Computed values

* hexagonal V₂CS (space group #194): r2SCAN meta-GGA density of states within about 0.2 eV of the Fermi energy 0.648 states/eV per atom, modulus of rigidity (Hill average) 113.2 GPa, VRH Young's modulus 286.4 GPa, elastic stiffness constant C11 330.8 GPa, elastic stiffness constant C12 102.7 GPa, elastic stiffness constant C13 156.9 GPa
* ordered W₀.₇₅Mo₀.₂₅S₁.₇₅Se₀.₂₅, sheet: SCAN theoretical minimum direct band gap 1.745 eV